{"formula": "Na2LiTl2Br5", "sg": "C2/m", "xc": "r2SCAN", "hole mass (harmonic mean over directions) [m_e]": 0.900, "highest zone-centre vibration of the computed cell [cm⁻¹]": 211.7}
{"formula": "triclinic ordered Mo0.75W0.25Se3", "sg": "P-1, triclinic", "xc": "PBEsol", "density of states within about 0.4 eV of the Fermi level [states/eV per atom]": 0.467, "shear modulus (Hill average) [GPa]": 47.39, "Young's modulus (Hill average) [GPa]": 113.1, "Poisson's ratio (Hill average)": 0.194, "longitudinal speed of sound in a polycrystal [km/s]": 4.308, "transverse speed of sound in a polycrystal [km/s]": 2.656}
{"formula": "tetragonal ScMnAsO", "sg": "P4/nmm, tetragonal", "case": "+1% biaxial strain in the (001) plane, other dimensions held", "xc": "r2SCAN", "mean distance to the nearest neighbour [Å]": 2.313, "shortest distance from As to its first shell of neighbours [Å]": 2.500, "longest distance from As to its first shell of neighbours [Å]": 2.500}
{"formula": "cubic TiTaVRh", "sg": "F-43m, cubic", "xc": "LDA", "calculated band gap [eV]": 0.00}
{"formula": "orthorhombic TaPd5", "sg": "Cmmm, orthorhombic", "case": "+2.4% biaxial strain in the (010) plane, other dimensions held", "xc": "MACE-MPA-0 (machine-learned potential)", "lowest optical phonon at the zone centre (negative if imaginary) [cm⁻¹]": 66.36}
{"formula": "tetragonal MnFeIr2", "sg": "I-4m2, tetragonal", "xc": "WC", "density of states within about 0.2 eV of the Fermi level [states/eV per atom]": 1.141, "mean Fermi velocity [10⁵ m/s]": 2.974, "spin polarisation near the Fermi level [%]": -2.96, "largest spin moment on one atom [μB]": 2.478}
{"formula": "HfAgCu4", "sg": "F-43m", "xc": "MACE-MPA-0 (machine-learned potential)", "remark": "without LO-TO splitting", "highest zone-center phonon frequency [cm⁻¹]": 297}
{"formula": "tetragonal SrGa2Bi", "sg": "P4/mmm, tetragonal", "case": "on the lattice of SrSn2Bi", "xc": "vdW-DF3-opt1", "remark": "doubtful", "mean Fermi velocity [10⁵ m/s]": 5.836}
{"formula": "orthorhombic Tl2SBr3Cl3", "sg": "Fmm2, orthorhombic", "xc": "LDA", "volume [Å³ per atom]": 24.9}
{"formula": "tetragonal NaMg2GaO4", "sg": "I-42m, tetragonal", "xc": "MACE-MPA-0 (machine-learned potential)", "elastic constant C44 [GPa]": 66.99, "Poisson's ratio (Hill average)": 0.327, "longitudinal speed of sound in a polycrystal [km/s]": 6.503, "transverse speed of sound in a polycrystal [km/s]": 3.301, "elastic Debye temperature [K]": 470.5}
{"formula": "trigonal ordered Sr0.5Ba0.5CuAs", "sg": "P-3m1, trigonal", "xc": "r2SCAN", "lowest optical phonon at the zone centre (negative if imaginary) [cm⁻¹]": 77.76}
{"formula": "trigonal BaTiV2O8", "sg": "P-3m1, trigonal", "xc": "r2SCAN+rVV10", "calculated band gap [eV]": 2.68}